Calculated properties

| crystal | symmetry | method | density [g/cm³] | mean distance to the nearest neighbour [Å] | lattice constant a [Å] | lattice constant b [Å] | lattice constant c [Å] | mean distance from the Ti site to its 6 nearest neighbours [Å] |
|---|---|---|---|---|---|---|---|---|
| NbTi3O8 | Cmmm | DFT-PBEsol | 4.710 | 1.964 | 6.557 | 6.609 | 5.930 | 1.974 |